formula	system	method	remark	κ_lat at 300 K with the defects modeled as pure mass disorder [W m-1 K-1]
zincblende SiC	substitutional Co on the Si site, charge state +1, free-carrier scattering neglected, defect concentration 1 × 10²⁰ cm⁻³	PBEsol (partly with r2SCAN force constants) + T-matrix and Boltzmann transport	the same calculation in r2SCAN missed its lab check on dopants that give free carriers; may not be converged in the phonon mesh; from a small supercell, whose images affect the defect strongly	292